Calculated properties

| formula | system | functional | remark | interaction energy (1 Å apart) [eV] | interaction energy (1.1 Å apart) [eV] | interaction energy (1.2 Å apart) [eV] | interaction energy (1.3 Å apart) [eV] | interaction energy (1.4 Å apart) [eV] | interaction energy (1.5 Å apart) [eV] |
|---|---|---|---|---|---|---|---|---|---|
| free pair of neutral beryllium and gold atoms | lowest state found, referenced to the free atoms | scalar-relativistic Hartree-Fock | not checked against measurements | 42.00 | 26.15 | 16.28 | 9.992 | 5.899 | 3.204 |